First-principles data

gamma-Si3N4 [Fd-3m], +1.2% biaxial strain in the (001) plane by GFN1-xTB (tight binding) => electron band mass 0.99 m₀ [measured: Si3N4 (amorphous): electron mass = 0.5 m_e (film, approximate value)]
γ-TaNO, -0.5% uniaxial strain along [010] by rev-vdW-DF2 => electron band mass 1.09 m₀
nickel(II) fluoride [P4_2/mnm, no. 136], on the lattice of MnF2 by PBE => electron band mass 2.27 m₀
MgSnO2 [P4mm, no. 99] by PBE+D3(BJ) => electron band mass 0.51 m₀
ScGaSb2 [P3m1] by SCAN (remark: doubtful) => electron band mass 0.07 m₀
stannic oxide [P6_222, no. 180], on the lattice of TiO2 by PBE => electron band mass 0.39 m₀ [measured: unstrained SnO2 (P42/mnm): electron mass = 0.3 m_e (density-of-states)]
RbAgO [I4/mmm], -1% biaxial strain in the (001) plane by r2SCAN => electron band mass 0.57 m₀
YGa2N3 [P-3m1, no. 164] by r2SCAN => electron band mass 0.34 m₀
Y3Sn6N11 [P4bm, no. 100] by PBEsol => electron band mass 0.19 m₀
YAlO3 [R32] by PBE => electron band mass 0.48 m₀
Si4N4SO [Cm] by SCAN => electron band mass 0.78 m₀
WMoSe2Te2 [P3m1, no. 156], +1.5% uniaxial strain along [11-20], other dimensions held by LDA (remark: doubtful) => electron band mass 0.59 m₀